Computed values

a free-standing (101) film of 6 cation layers cut from rutile (P42/mnm) TiO2 (2×1 cell, with 2 × (O added as a peroxide) on each face per 50 Å² cell) was studied in r2SCAN on r2SCAN+rVV10 geometries (remark: not checked against measurements; these methods wrongly put other TiO2 phases below rutile), where its energy relative to bulk rutile (P42/mnm) and isolated O2 at 0 K equals 373.8 meV per cation.